Computed values

PBE+D3(BJ) run on ZrSn3S8 [C2/m], +1% uniaxial strain along [010] finished: distance from sulfur to the furthest atom in its first coordination sphere = 2.622 angstrom, mean strain normal to the load axis = -0.266 %
PBE+D3(BJ) run on demicheleite-(Br) (BiBrS), -1.5% (100) biaxial strain finished: distance from sulfur to the furthest atom in its first coordination sphere = 2.718 angstrom, out-of-plane strain ε⊥ for the (100) orientation = 1.276 %
rev-vdW-DF2 run on TlI-type SSn, uniaxial strain ε = -0.8% along [001] finished: distance from sulfur to the furthest atom in its first coordination sphere = 2.902 angstrom, mean strain normal to the load axis = 0.241 %
PBE run on Cd₄S₃Te [Amm2], +1% (010) biaxial strain finished: distance from sulfur to the furthest atom in its first coordination sphere = 2.644 angstrom, out-of-plane strain ε⊥ for the (010) orientation = -0.904 %